First-principles data

| formula | space group | system | lab value | method | remark | result |
|---|---|---|---|---|---|---|
| rhombohedral CsICl6 | No. 166 | (11-20)-oriented surface, 10.0 Å thick layer | - | DFT-r2SCAN | - | surface formation energy 0.04 J m-2 |
| tetragonal TaCuPt6 | No. 123 | - | - | DFT-PBEsol | - | atomic volume 14.8 A^3/atom |
| Ga3AlP2As2 | Amm2 | Sb substituting for As, 1 in 8 | - | r²SCAN+rVV10+SOC | doubtful: it includes the strain energy of another functional's geometry | substitution energy E_sub 0.92 eV |
| monoclinic InGaS3 | No. 9 | - | - | TPSS | - | median optical transition energy 5.705 eV |
| SnZrBr6 | R-3 | Se substituting for Br, 1 in 24 | - | DD-PBE0 | doubtful | theoretical maximum bandgap in the neighbourhood of the Fermi energy 1.412 eV |
| Ti2AlC | R3m | (11-20) surface, 4.5 Å film | - | HISS | - | DOS within ~0.2 eV of E_F 0.402 states/eV per atom |
| tetragonal InPO4 | No. 82 | - | InPO4 (Cmcm): band gap = 3.8 eV | DFT-HSE06 | - | theoretical maximum bandgap in the neighbourhood of the Fermi energy 5.310 eV; theoretical HOMO-LUMO energy gap ΔE_HL 5.310 eV |
| tetragonal Ta4Rh | No. 87 | (110)-oriented surface, 5.0 Å thick layer | - | DFT-HSE06 | doubtful: it includes the strain energy of another functional's geometry | surface formation energy 3.58 J m-2 |
| orthorhombic Sc2Ga3AlN6 | No. 65 | (010)-oriented surface, 19.2 Å thick layer | - | DFT-HSE06 | - | mean nearest-neighbour distance 2.071 Å; geometric slab thickness excluding atomic radii 17.05 Å; min. internuclear distance 1.991 Å |
| tetragonal Zr2Ru3In | No. 123 | - | - | DFT-HSE06 | - | DOS within ~0.4 eV of E_F 0.297 states/eV per atom |
| monoclinic BeHg2ZnSeTe3 | No. 6 | - | - | PET-MAD-S 1.6 (machine-learned potential) | - | polycrystalline shear wave velocity 1.716 km/s; Θ_D (elastic) 186.8 K |
| LaYAsSb | R3m | (11-20) surface, 8.6 Å film | - | HSE12s | - | electron affinity 3.67 eV |